Compound & Space group & System & Functional & Result \\
\hline
SnS2O8 & C2/m & - & GLLB-SC & calculated smallest valence-to-conduction band gap at the same k-point 5.758 eV \\
hexagonal close-packed Ni & - & (10$\bar{1}$0) in-plane biaxial strain of -1% & MEAM (force field) & softest optical mode frequency at q = 0 (negative if unstable) 163.6 cm⁻¹ \\